Computed values

Calculations on Ni4Pt4SrBa3 in Pmm2 with DFT-PBEsol yield a ΔHf of -0.41 eV/atom.